Computed values

- La2Mg (#139): PBE enthalpy of formation -0.06 eV/atom
- ZnBeS2 (#160): r2SCAN+rVV10 enthalpy of formation -1.06 eV/atom
- MnTa3N4 (#13): r2SCAN enthalpy of formation -1.03 eV/atom
- Ca2PdN2 (#71): HSEsol enthalpy of formation -0.51 eV/atom
- CsBiHf2O6 (#26): r2SCAN enthalpy of formation -2.82 eV/atom
- NiPtAs (P-62m): r2SCAN enthalpy of formation -0.14 eV/atom
- PbMnSi2O6 (#5): r2SCAN+U enthalpy of formation -2.49 eV/atom
- Cs3RbTe (#221), spin-unpolarized: PBE enthalpy of formation -0.55 eV/atom
- zircon-type ScAsO4 (I41/amd): PBE enthalpy of formation -2.22 eV/atom
- TaCoB2 (#62): r2SCAN enthalpy of formation -0.63 eV/atom
- YbBiO4 (#88): HSE06 enthalpy of formation -1.86 eV/atom
- La2GaGe2 (#38): r2SCAN enthalpy of formation -0.88 eV/atom
- Cs2Tl7I9 (#42): PBE enthalpy of formation -0.82 eV/atom
- HoScO2Cl2 (#59): r2SCAN+rVV10 enthalpy of formation -3.41 eV/atom
- K2OsNbO6 (#123): r2SCAN enthalpy of formation -2.13 eV/atom
- BaAcTeF3 (#129): r2SCAN+rVV10 enthalpy of formation -3.66 eV/atom
- BaAg2Sn2 (#139): r2SCAN enthalpy of formation -0.43 eV/atom
- NaLiNiP2 (Cmcm): r2SCAN enthalpy of formation -0.57 eV/atom
- Sr3Co2Rh4Si6 (I-4m2): r2SCAN enthalpy of formation -0.79 eV/atom
- Li2NiGa2 (#160): r2SCAN enthalpy of formation -0.29 eV/atom
- V5IrSi2 (P-4m2): r2SCAN enthalpy of formation -0.65 eV/atom
- YAuIn (#189): PBE enthalpy of formation -0.78 eV/atom
- Tl2BeSnTe4 (#121): HSE06 enthalpy of formation -0.33 eV/atom
- BiSb (Cmc21), no spin: r2SCAN+D4 enthalpy of formation 0.03 eV/atom